Q: What does r²SCAN+rVV10 shifted to the HSE06 gap give for C10H12N2O3S [P-1]?
A: The Abbe number is 6.0.

Q: What does r²SCAN+rVV10 shifted to the HSE06 gap give for KGeICl2 [P21/m]?
A: The Abbe number is 7.1.

Task: estimate the r²SCAN shifted to the HSE06 gap result for ordered Sr0.5Ca1.5CuO3 [Cm].
Answer: Abbe number 11

Q: What does r²SCAN+rVV10 shifted to the HSE06 gap give for RbBrCl [I4/mmm]?
A: The Abbe number is 7.2.

Q: What does r²SCAN+rVV10 shifted to the HSE06 gap give for C11H15N3O3 [P21]?
A: The Abbe number is 3.3.

Q: What does r²SCAN+rVV10 shifted to the HSE06 gap give for C12H11NO6 [P-1]?
A: The Abbe number is 7.5.

Q: What does r²SCAN+rVV10 shifted to the HSE06 gap give for C5H5BF3NO [P-1]?
A: The Abbe number is 12.

Task: estimate the r²SCAN+rVV10 shifted to the HSE06 gap result for C16H14Cl3N3O [P-1].
Answer: Abbe number 5.5

Q: What does r²SCAN+rVV10 shifted to the HSE06 gap give for C22H26CdCl2N6O12 [P-1]?
A: The Abbe number is 9.9.

Task: estimate the r²SCAN+rVV10 shifted to the HSE06 gap result for C7H2BrF4NO [P-1].
Answer: Abbe number 13

Q: What does r²SCAN+rVV10 shifted to the HSE06 gap give for the cesium silver plutonium chloride Cs2AgPuCl6 [Fm-3m]?
A: The Abbe number is 40.

Task: estimate the r²SCAN+rVV10 shifted to the HSE06 gap result for C13H11NO4 [P-1].
Answer: Abbe number 5.3

Task: estimate the r²SCAN+rVV10 shifted to the HSE06 gap result for CsCl2 [I4/mmm].
Answer: Abbe number 6.2

Task: estimate the r²SCAN+rVV10 shifted to the HSE06 gap result for KBrF [I4/mmm].
Answer: Abbe number 20

Task: estimate the r²SCAN+rVV10 shifted to the HSE06 gap result for C10H11N3O [Cc].
Answer: Abbe number 10